First-principles data

Within r2SCAN+U, perovskite CaCrO3 is found to have a volume of 10.5 Å3/atom.

Within r2SCAN, against HSE06's band edges, interstitial H (H_i) in α-gallium oxide is found to have a formation energy of H_i⁺ at the VBM relative to H2 gas of -1.76 eV.

a ZrNbGe(001) slab (P4/nmm, No. 129) was studied in DFT-r2SCAN, where its work function Φ equals 2.81 eV.

Within r2SCAN+rVV10, the (10-3) surface of HfTe3 (P21/m) is found to have a surface energy per unit area of 0.30 J m⁻².